Computed values

With harmonic transition-state theory on RPBE//rev-vdW-DF2, we obtain for the reaction CCHCC(O)CH2CH2CC* → CH2C(O)CCHC* + CH2CC* on Ir(100) a log10 of the rate constant of the forward reaction in s⁻¹ at 200 °C of 0.6, a log10 of the rate constant of the forward reaction in s⁻¹ at 300 °C of 3.0, a log10 of the rate constant of the forward reaction in s⁻¹ at 400 °C of 4.7 and a log10 of the reverse rate constant in s⁻¹ at 300 °C, per site at unit coverages of 1.1.